First-principles data

When TaGe (tantalum germanide) [F-43m, No. 216] is calculated with MACE-MPA-0 (machine-learned potential), the energy relative to the P213 structure is 1328 meV/atom.
We ran PBEsol+DMFT on BeMn3Te4 (beryllium manganese telluride) [P-4m2, No. 115] (uniaxial strain ε = +0.75% along [110]) and found that its largest lasting moment of a d shell in the paramagnet is 4.799 μB and its largest instantaneous moment of a d shell is 4.820 μB.
We ran EAM (force field) on Ag2CuAl5 [Cmmm] (-1.5% biaxial strain in the (010) plane) and found that its energy relative to the unstrained cell is 2.716 meV/atom and its mean in-plane stress, positive in tension is -1.827 GPa.
We ran PET-MAD-S 1.6 (machine-learned potential) on intermetallic LiCu3 [Pm-3m, No. 221] and found that its longitudinal speed of sound in a polycrystal is 4.600 km/s, its transverse speed of sound in a polycrystal is 2.315 km/s and its elastic Debye temperature is 341.9 K.
We ran r2SCAN meta-GGA on PdGe3P4 [I-42m, No. 121] and found that its computed band gap is 0.00 eV.
When intermetallic Ba6Zn2CdIn3 [Immm, No. 71] is calculated with HSE06 hybrid DFT, the density of states within about 0.4 eV of the Fermi level is 0.680 states/eV per atom.
We ran TASK on SrBiSbB2O7 [R3, No. 146] and found that its computed band gap is 3.77 eV.
When ReMo2Se4Te2 [P3m1, No. 156] is calculated with rev-vdW-DF2, the density of states within about 0.2 eV of the Fermi level is 0.438 states/eV per atom and the spin polarisation near the Fermi level is 10.67 %.
We ran DFT (PBEsol) on K2CdSiTe4 [I-42m] (+2% biaxial strain in the (110) plane) and found that its computed smallest direct gap is 1.012 eV.
We ran DFT (PBEsol) on Pt2Mg3 [P-3m1] and found that its density of states within about 0.2 eV of the Fermi level is 0.384 states/eV per atom, its shear modulus (Hill average) is 39.91 GPa, its Young's modulus (Hill average) is 104.8 GPa, its elastic constant C11 is 143.1 GPa, its elastic constant C12 is 72.83 GPa and its elastic constant C13 is 58.22 GPa.
We ran PBEsol+SOC on intermetallic MoCu5 [P-62m, No. 189] (cell parameters taken from MoNi5) and found that its density of states within about 0.2 eV of the Fermi level is 0.429 states/eV per atom.
We ran DFT (PBEsol) on Pb2CdS2Se [C2/m] (remark: doubtful: the gap is so narrow that the bands may be inverted) and found that its electron effective mass is 0.18 electron masses.
When intermetallic La2ScNi9 [R-3m, No. 166] (cell parameters taken from La2YNi9) is calculated with r2SCAN meta-GGA, the density of states within about 0.4 eV of the Fermi level is 0.967 states/eV per atom.
When intermetallic TiRh7 [Fm-3m, No. 225] (under biaxial strain of +2% in the (110) plane) is calculated with HSE06 hybrid DFT, the energy relative to the unstrained cell is 17.98 meV/atom and the mean in-plane stress, positive in tension is 10.25 GPa.
We ran r2SCAN meta-GGA on TaCr6Ge6 (tantalum chromium germanide) [P6/mmm, No. 191] and found that its density is 8.793 g/cm³, its mean distance to the nearest neighbour is 2.530 Å, its lattice constant a is 4.961 Å, its lattice constant c is 8.228 Å and its mean distance from the Ta site to its 20 nearest neighbours is 3.065 Å.
When RuCo3GeSi3 [R3, No. 146] (under biaxial strain of -2% in the (0001) plane) is calculated with DFT (PBEsol), the volume is 11.3 Å³ per atom.